First-principles data

PBEsol on r²SCAN geometries gives Ti-site Zn at the energy barrier top for 1/3[-12-10] shear on (10-10) in Ti (space group P6<sub>3</sub>/mmc) (remark: not checked against measurements) a segregation energy (on the site nearest the fault plane, negative if bound) of 0.255 eV and a segregation energy (on the lowest site near the fault, negative if bound) of -0.098 eV.

DFT (r2SCAN) gives titanium on a zirconium site at a coherent twin boundary on (111) passing through the cation plane in ZrN (space group Fm-3m) (remark: not checked against measurements) a segregation energy (on the site nearest the fault plane, negative if bound) of 0.317 eV, a segregation energy (on the lowest site near the fault, negative if bound) of 0.050 eV and a change in the fault energy per 1% of sites (estimated for a dilute random solution) of 4.0 mJ/m².

HSE06 on r²SCAN geometries (VASP) predicts that O on Ge's site at the I3 (T2) stacking fault on (0001) in Ge (space group P63/mmc) (charge 0) (remark: not checked against measurements) has a segregation energy (on the site nearest the fault plane, negative if bound) of 0.075 eV and a segregation energy (on the lowest site near the fault, negative if bound) of 0.048 eV.

PBEsol on r²SCAN geometries predicts that Ir-site Be at the energy barrier top for 1/6[11-2] shear on (111) in Ir (space group Fm-3m) (remark: not checked against measurements) has a segregation energy (on the site nearest the fault plane, negative if bound) of -0.109 eV and a segregation energy (on the site near the fault that is lowest in r2SCAN, but not in this method, negative if bound) of -0.074 eV.